Simulation summary

r²SCAN run on 4H-carborundum, C-on-Si antisite next to a F-on-C substitution, 4H polytype, charge -1, on the C site with 4 Si at 1.88 to 1.90 Å and the Si site with 4 C at 1.89 to 1.90 Å (remark: such values missed their lab check; the frozen core may make Si's shifts 10 to 20% too large) finished: initial-state ΔEB(Si 2p), defective minus perfect crystal, for a single atom 2.7 Å from the defect centre (lower signed value of 2 site types there) = -0.29 eV, initial-state Si 2p core-level shift (CLS, binding-energy scale) from pristine bulk for one atom in the shell 2.7 Å from the defect center, higher in value of the shell's 2 site classes = 0.22 eV, initial-state Si 2p BE shift vs. pristine bulk (one atom, 2.8 Å from defect center) = -0.27 eV, initial-state Si 2p BE shift vs. the perfect crystal (avg. of 2 atoms, 2.9 Å from defect center) = -0.29 eV, initial-state Si 2p BE shift vs. pristine bulk (one atom, 3.3 Å from defect center) = -0.62 eV, initial-state Si 2p BE shift vs. the perfect crystal (avg. of 2 atoms, 3.5 Å from defect center) = -0.56 eV
r²SCAN run on diamond cubic Si in Fd-3m, Sn on Si's site next to Te on Si's site, charge 0 (remark: such values missed their lab check; one k-point can split like atoms by about 0.3 eV; the frozen core may make Si's shifts 10 to 20% too large) finished: initial-state Si 2p BE shift vs. the perfect crystal (avg. of 3 atoms, 3.1 Å from defect center) = 0.11 eV, initial-state Si 2p BE shift vs. pristine bulk (one atom, 3.3 Å from defect center) = 0.62 eV, initial-state Si 2p BE shift vs. the perfect crystal (avg. of 2 atoms, 3.4 Å from defect center) = 0.48 eV, initial-state Si 2p BE shift vs. the perfect crystal (avg. of 4 atoms, 4.1 Å from defect center) = 0.17 eV, initial-state Si 2p BE shift vs. the perfect crystal (avg. of 3 atoms, 4.8 Å from defect center) = 0.08 eV, initial-state Si 2p BE shift vs. the perfect crystal (avg. of 3 atoms, 5.0 Å from defect center) = 0.11 eV
r²SCAN run on hafnon (hafnium(IV) silicate), Si-on-Hf antisite next to a Ti-on-Hf substitution, charge 0 (remark: such values missed their lab check; the frozen core may make Si's shifts 10 to 20% too large) finished: initial-state Si 2p BE shift vs. pristine bulk (one atom, 2.0 Å from defect center) = 2.64 eV, initial-state Si 2p BE shift vs. pristine bulk (one atom, 3.5 Å from defect center) = 0.54 eV, initial-state Si 2p BE shift vs. pristine bulk (one atom, 4.0 Å from defect center) = 0.41 eV
r²SCAN run on β-Si3N4 in P63/m, Hf on Si's site next to a vacancy of N, charge +3, on the N site with 3 Si at 1.73 Å (remark: such values missed their lab check; the frozen core may make Si's shifts 10 to 20% too large) finished: initial-state Si 2p BE shift vs. pristine bulk (one atom, 3.0 Å from defect center) = 2.46 eV, mean Si 2p BE shift vs. defect-free bulk in the initial-state approximation (2 atoms 3.1 Å from the defect centre, lower-valued of 2 groups at this distance) = 1.23 eV, initial-state Si 2p core-level shift (CLS, binding-energy scale) from pristine bulk for one atom in the shell 3.1 Å from the defect center, higher in value of the shell's 2 site classes = 2.31 eV